First-principles data

With r²SCAN, we obtain for PtGe$_3$O$_8$ (P2) a net magnetic moment of 0.00 μB per atom.
Calculations on the (102) surface of MgCdS2 (I-42d) with r²SCAN+rVV10 yield a surface energy of 0.68 J/m².
Calculations on RbNi2B2 (Cmcm) with r²SCAN yield a surface energy of the lowest termination of the easiest face of 0.31 J/m² and a work function of the lowest termination of the easiest face of 2.78 eV.
Calculations on Li$_4$Cd$_2$As$_2$S (P-3m1) with r²SCAN+rVV10 yield a formation energy of -0.83 eV per atom.
With optB86b-vdW, we obtain for cinnabar HgTe a formation energy of -0.07 eV per atom. Experimentally, HgTe (cubic, F-43m) has a formation enthalpy of -32.2 kJ/mol (298 K).
Calculations on YZr$_2$VO$_8$ (P2/c) with HSE06 yield a calculated band gap of 4.14 eV.
With HSE06, we obtain for LiHg$_2$InTe$_4$ (I-4) a calculated least direct gap of 1.20 eV and a calculated band gap with spin-orbit coupling of 0.90 eV.
With HSE06, we obtain for RbLiHfS$_3$ (Cmcm) a calculated band gap of 2.51 eV.
With r²SCAN, we obtain for L12 ZrIr$_3$ a spin polarisation of the current, negative for the minority spin of 0.00 %, a lowest plasma frequency of any direction of 6.13 eV, a highest plasma frequency of any direction of 6.13 eV, a resistivity times mean free path of 8.4 10⁻¹⁶ Ω m², a resistivity times mean free path, along the best axis of 8.4 10⁻¹⁶ Ω m² and a resistivity times mean free path, along the worst axis of 8.4 10⁻¹⁶ Ω m².
With r²SCAN+U, we obtain for SrLa$_2$Co$_2$O$_6$ (C2/m) a calculated least direct gap of 2.46 eV.
With r²SCAN, we obtain for TiO (Pmmn) (remark: the magnetic order is undecided) a largest atomic moment of 0.22 μB, a magnetisation of 0.00 T, a size of the spin polarisation at Fermi level of 0.00 % and a lead of parallel spins over the best other order of -3.4 meV per magnetic atom.
With r²SCAN+rVV10, we obtain for the (311) Na$_3$As surface (Fm-3m) a surface energy of 0.56 J/m².
With r²SCAN, we obtain for MgAl$_7$Sb$_8$ (F-43m) a density of 4.11 g/cm³, an energy above competing phases of 55 meV/atom, a cohesive energy of 3.19 eV/atom and a states at Fermi level of 0.34 per eV per atom.
With r²SCAN, we obtain for Mn2ZnB2 (Cmmm) a calculated band gap of 0.00 eV.
With r²SCAN, we obtain for Zr$_3$Sb$_2$N$_2$ (R-3m) a shear modulus of 24 GPa and a Young's modulus of 62 GPa.
With band alignment in G0W0 (on r²SCAN's bands), we obtain for the (100) Ba$_2$BeAlO$_3$N surface (C2/m) an ionisation energy by G0W0 at the most stable face of 2.40 eV and an electron affinity by G0W0 of -1.74 eV.
With r²SCAN, we obtain for the (01-12) ScZr$_3$Fe$_2$Al$_6$ surface (R3m) a surface energy of 1.71 J/m².
With r²SCAN+rVV10, we obtain for In2W3Mo3S6 (P-6) a shear modulus of 25 GPa and a Young's modulus of 64 GPa.
With r²SCAN, we obtain for the (110) Sc$_6$Ir$_2$O surface (P2$_1$/c) a surface energy of 1.48 J/m².
Calculations on La$_2$SnO$_2$ (I4/mmm) with r²SCAN yield a flatness of the equilibrium shape of 1.11 and an elongation of the equilibrium shape of 1.
With r²SCAN, we obtain for the (102) surface of MgSiB2 (P42/mmc) a work function of 3.72 eV.
Calculations on Ga$_2$GeSiSe$_2$ (R3m) with HSE06 yield a calculated least direct gap of 1.40 eV and a calculated band gap with spin-orbit coupling of 1.33 eV.
Calculations on TlCrGeSeS$_3$ (P-1) (elements: metals) with r²SCAN yield an energy of the cheapest swap of two unlike atoms of 1.88 eV.
Calculations on Li$_6$TlSn$_8$Br$_{24}$ (C2) with HSEsol yield a calculated band gap of 1.76 eV.
With r²SCAN, we obtain for the (011) LaPd$_4$B surface (Pnma) a surface energy of 1.39 J/m².
Calculations on Fe3O2(BO3) (Pbam) with r²SCAN+U yield a bulk modulus of 173 GPa.
With r²SCAN+rVV10, we obtain for Ta$_{14}$S$_{29}$ (P1) a density of 6.66 g/cm³, an energy above competing phases of 51 meV/atom, a cohesive energy of 5.93 eV/atom and a states at Fermi level of 0.35 per eV per atom.
Calculations on the (131) Pd$_5$Sn surface (Cmmm) (slab: large) with RPBE yield an adsorption energy of H by RPBE of -0.38 eV, an adsorption energy of S by RPBE of -1.10 eV and an adsorption energy of H less that of S by RPBE of 0.72 eV.
With HSE06+D3, we obtain for Ag$_2$HfCl$_6$ (R-3) a calculated least direct gap of 4.73 eV, a calculated band gap with spin-orbit coupling of 4.48 eV, a density of 4.70 g/cm³ and an energy above competing phases of -10 meV/atom.
Calculations on the (0001) LiReN$_2$ surface (P6$_3$/mmc) with r²SCAN yield a surface energy of 1.20 J/m².
With r²SCAN+rVV10, we obtain for the (100) NiIn$_8$Se$_6$ surface (Pnnm) (non-spin-polarized) a surface energy of 0.54 J/m².
Calculations on the (100) Na$_2$GaF$_5$ surface (Cmcm) with r²SCAN yield a surface energy of 0.36 J/m².